| crystal | symmetry | case | functional | remark | result |
|---|---|---|---|---|---|
| CsRbCd2Sb2 | P4mm | Te substituting for Sb (site 1 of 2), 1 in 8 | TM | doubtful: it includes the strain energy of another functional's geometry | substitutional energy -0.62 eV |
| KAlS₂ (potassium aluminum sulfide) | C2/c, monoclinic | (001) surface, 7.6 Å thick | DFT (LDA) | - | VBM depth below vacuum 5.53 eV |
| VMoTaO₆ (vanadium molybdenum tantalum oxide) | P4̄2₁m, tetragonal | - | MACE-MPA-0 (machine-learned potential) | doubtful: it relaxed to a cell whose proportions differ from the given one's by over 8%; without LO-TO splitting | highest optical phonon frequency at Γ 822 1/cm |
| Ta-W-Au compound TaWAu | P4/nmm, tetragonal | (100) surface, 4.9 Å thick | DFT (r2SCAN) | - | surface energy σ 2.72 J m-2 |
| Ba₂MgSeO₆ | Fm3̄m, cubic | neutral interstitial H atom, pure-element reservoirs, 40-atom supercell | SevenNet-0 (machine-learned potential) | - | ΔE_f -0.31 eV |
| ZnPS₃ | R3̄, rhombohedral | atomically thin sheet, 4-layer-thick film | SevenNet-l3i5+D3(BJ) (machine-learned potential) | - | energy of cleavage 0.35 J m-2 |
| β-zirconium monosilicide | Cmcm, orthorhombic | Pb-for-Si substitution, 1-in-12 replacement | r2SCAN+SOC | - | substitutional energy 2.53 eV |
| ordered Cd₀.₂Zn₀.₈S₀.₄Te₀.₆ | R3m, rhombohedral | - | HISS+SOC | - | average electron effective mass 0.18 m0 |
| Mn-Ir compound Mn₃Ir | Pm3̄m, cubic | (111) surface, 6.2 Å thick | PBEsol+SOC | doubtful | electron work function 5.16 eV |
| LuAP | Imma, orthorhombic | neutral Lu vacancy defect, 40-atom supercell | r2SCAN+rVV10 | - | net spin magnetisation per cell 3 Bohr magnetons; highest spin moment of any atom 0.704 Bohr magnetons |
| As2Te3 | - | neutral As-on-Te antisite (6-fold site) in a sheet, 35-atom cell | DFT (r2SCAN) | - | electron work function 5.04 eV |
| Ru3CuAl8 | Immm | (010) surface, 8.3 Å film | hybrid DFT (HSE06) | - | calculated energy band gap 0.00 eV |
| titania-II | Pbcn, orthorhombic | Cu-for-Ti substitution, 1-in-8 replacement | DFT (r2SCAN) | - | net spin magnetisation per cell 1 Bohr magnetons; highest spin moment of any atom 0.525 Bohr magnetons |
| 4H(b)-tantalum diselenide | - | Si-for-Se substitution (site 1 of 2), 1-in-24 replacement | hybrid DFT (HSE06) | doubtful: it includes the strain energy of another functional's geometry | substitutional energy 2.44 eV |
| Hf-Al compound Hf₃Al₂ | - | thin film exposing the (100) face, roughly 11 Å in thickness, outermost Al sites occupied by In | DFT-PBEsol | - | D(E) averaged from about 0.2 eV below to about 0.2 eV above E_F 1.106 states/eV per atom |
| scandium(III) chloride | R3̄, rhombohedral | - | LAK | - | calculated energy band gap 4.32 eV |
| Ta₄RuRh₃Ga₂Al₂ | Imm2, orthorhombic | - | hybrid DFT (HSE06) | - | calculated energy band gap 0.00 eV |
| LaZnSi (lanthanum zinc silicide) | I4₁md, tetragonal | - | DFT (r2SCAN) | - | a 4.289 angstrom; c lattice constant 14.67 angstrom; crystal density 5.719 g/cc; ⟨d_NN⟩ 2.710 angstrom; minimum nearest-neighbour distance 2.439 angstrom |
| Y₂Pd₆B (yttrium palladium boride) | R3̄m, rhombohedral | - | DFT (r2SCAN) | - | D(E) averaged from about 0.2 eV below to about 0.2 eV above E_F 0.392 states/eV per atom |
| CaMnF₆ (calcium manganese fluoride) | C2/m, monoclinic | (010) surface, 5.7 Å thick | DFT (r2SCAN) | - | electron affinity 5.56 eV |
| Sc-Rh-Co-Pd compound Sc₄Rh₂CoPd | R3̄m, rhombohedral | - | hybrid DFT (HSE06) | doubtful: a missing or small moment may come from starting with too little spin, or none | D(E) averaged from about 0.4 eV below to about 0.4 eV above E_F 0.455 states/eV per atom |
| Y2PTe | R-3m | - | r2SCAN+SOC | - | D(E) averaged from about 0.2 eV below to about 0.2 eV above E_F 0.369 states/eV per atom; mean Fermi speed 5.945 10⁵ m/s |
| CaAu₄Al₈Si (calcium gold aluminum silicide) | P4mm, tetragonal | Ag-for-Au substitution (site 4 of 4), 1-in-8 replacement | r2SCAN-L | doubtful | D(E) averaged from about 0.4 eV below to about 0.4 eV above E_F 0.273 states/eV per atom |
| Pd₃Bi₂S₂ (palladium bismuth sulfide) | I2₁3, cubic | neutral Bi self-interstitial, 28-atom supercell | DFT (r2SCAN) | - | maximum host-atom displacement 2.147 angstrom |